DFT results

- dangling bond on a Ge atom back-bonded to two Ge and one Si, near the interface between SiO2 and unstrained Si0.25Ge0.75(001), 0.5 angstroms inside the Si0.25Ge0.75 from interface 2: TASK (remark: one site in one model; one charge is only metastable; the same calculation in HSE06 failed its lab check on Si and SiC) ε(+1/0) − E_VBM, Si0.25Ge0.75 -0.92 eV, ε(0/-1) − E_VBM, Si0.25Ge0.75 -0.16 eV